Simulation summary

r2SCAN meta-GGA predicts that hexagonal ZnO (P63mc) with Ge substituting for 6.25% of the Zn atoms (2.6×10²¹ cm⁻³) (periodic array of neutral dopants, at the undoped r2SCAN lattice, site symmetry m) (remark: not checked against measurements) has an average distance from Ge to its nearest neighbors of 2.152 Å, a shortest bond length around Ge of 1.850 Å, a longest bond length around Ge of 2.985 Å, an off-centre displacement of germanium of 0.35 Å, an avg. NN bond length of the replaced host atom (undoped) of 1.973 Å and a mean lattice strain Δa/a on cell relaxation of -0.021 %.